DFT results

Ga7P6Sb in R3m was studied in HSE, where its calculated min. direct gap equals 0.637 eV. Cd3S2Te in Cm was studied in GGA-PBEsol, where its m_h* (harmonic average over directions) equals 0.193 m_e. Ca4CdPb2 in R-3m was studied in HSE, where its formation enthalpy equals -0.55 eV per atom. UAs2 in Pnma (+2.4% biaxial strain in the (100) plane) was studied in GGA-PBEsol, where its net magnetic moment μ equals 0.66 μB per atom. Co5Ru4Ni in P3m1 was studied in MACE-MPA-0 (machine-learned potential), where its formation enthalpy equals 0.13 eV per atom. Within rVV10, W4S7Te in P3m1 (remark: doubtful: the gap is so narrow that the bands may be inverted) is found to have an electron band mass of 0.47 m_e. MoIrCuAl5 in P3m1 was studied in rev-vdW-DF2 (remark: doubtful: it includes the strain energy of another functional's geometry), where its formation enthalpy equals -0.33 eV per atom. GaAlPAs in P3m1 (+3% biaxial strain in the (0001) plane, other dimensions held) was studied in MS2, where its electron band mass equals 0.10 m_e.